low-density a-InGaZnO4 (ρ = 4.75 g/cm³), O atom (bonded to 3 In; 3.35 Å from the defect) at interstitial H (charge -1; as a hydroxyl; nearest metals Zn at 2.5 Å, In at 2.7 Å, In at 2.7 Å, Ga at 2.9 Å and Ga at 3.6 Å) by HSE06 on r2SCAN geometries (remark: such values missed their lab check; a learned potential made the glass; it may ionize in a larger cell; metals trap two of the electrons, and in HSE06 such forms are almost never as stable as charge +1) -> NQCC C_Q for ¹⁷O 5.94 MHz
amorphous In-Ga-Zn oxide (In:Ga:Zn = 2:1:2), O atom (bonded to 1 In and 3 Zn at 1.94 to 2.32 Å), defect-free, quenched sample 3 by DFT (r2SCAN) (remark: such values missed their lab check; a learned potential made the glass) -> NQCC C_Q for ¹⁷O -4.07 MHz, electric-field-gradient (EFG) asymmetry η 0.39
amorphous Ga-Zn oxide (Ga:Zn = 1:1), O atom (bonded to 3 Ga; 2.93 Å from the defect) at an O vacancy (charge +2; the missing O was bonded to 1 Ga and 3 Zn; nearest metals Ga at 2.1 Å, Zn at 2.2 Å, Zn at 2.2 Å, Zn at 2.2 Å and Ga at 3.0 Å) by LAK on r2SCAN geometries (remark: such values missed their lab check; a learned potential made the glass; includes a lasting rearrangement of the glass) -> NQCC C_Q for ¹⁷O 4.69 MHz
a-In–Ga–Zn–O with cation ratio In:Ga:Zn = 4:2:3, O atom (bonded to 3 In; 2.45 Å from the defect) at an O vacancy holding two H (charge 0; as two H on metals; the missing O was bonded to 2 In and 2 Ga; nearest metals Ga at 1.7 Å, Ga at 2.2 Å, In at 2.4 Å, In at 2.4 Å and Zn at 3.6 Å) by DFT (r2SCAN) (remark: such values missed their lab check; a learned potential made the glass) -> NQCC C_Q for ¹⁷O 5.86 MHz, electric-field-gradient (EFG) asymmetry η 0.16
amorphous-phase Ga2O3, O atom (bonded to 3 Ga at 1.83 to 2.07 Å), pristine structure from quench run 1 by LAK on r2SCAN geometries (remark: such values missed their lab check; a learned potential made the glass) -> NQCC C_Q for ¹⁷O 6.44 MHz
a-In–Ga–Zn–O with cation ratio In:Ga:Zn = 2:1:3, O atom (bonded to 3 In and 1 Zn; 3.60 Å from the defect) at interstitial H (charge -1; as H on metal; nearest metals Zn at 1.6 Å, Zn at 1.7 Å, In at 2.9 Å, In at 3.1 Å and Zn at 3.3 Å) by HSE06 on r2SCAN geometries (remark: such values missed their lab check; a learned potential made the glass; usually not the lowest form at this charge) -> NQCC C_Q for ¹⁷O 3.39 MHz
amorphous indium zinc oxide with an atomic In:Zn ratio of 1:1, O atom (bonded to 3 In and 1 Zn; 3.54 Å from the defect) at interstitial H (charge +1; as a hydroxyl; nearest metals Zn at 2.5 Å, In at 2.6 Å, In at 2.6 Å, Zn at 2.6 Å and Zn at 2.9 Å) by LAK on r2SCAN geometries (remark: such values missed their lab check; a learned potential made the glass; includes a lasting rearrangement of the glass) -> NQCC C_Q for ¹⁷O 2.91 MHz
a-In–Ga–Zn–O with cation ratio In:Ga:Zn = 1:1:2, O atom (bonded to 1 In, 1 Ga and 1 Zn; to 1 In, 1 Ga and 2 Zn without the defect; 1.77 Å from the defect) at interstitial H (charge +1; as a hydroxyl; nearest metals Ga at 2.4 Å, Zn at 2.5 Å, Zn at 2.6 Å, Zn at 2.8 Å and Ga at 2.9 Å) by LAK on r2SCAN geometries (remark: such values missed their lab check; a learned potential made the glass) -> NQCC C_Q for ¹⁷O 2.93 MHz